Simulation summary

We ran r²SCAN on LiAlO2 (P41212) and found that its shear modulus of elasticity is 55 GPa and its elastic modulus (E) is 139 GPa. When tetragonal Na2La2Ti3O10 (I4/mmm) is calculated with r²SCAN, the shear modulus of elasticity is 70 GPa and the elastic modulus (E) is 181 GPa. We ran r²SCAN on Sc2Ni3Be7 (P6/mmm) and found that its shear modulus of elasticity is 93 GPa and its elastic modulus (E) is 226 GPa. When triclinic Ba4Mo9S22 (P1) is calculated with r²SCAN+rVV10, the shear modulus of elasticity is 20 GPa and the elastic modulus (E) is 53 GPa.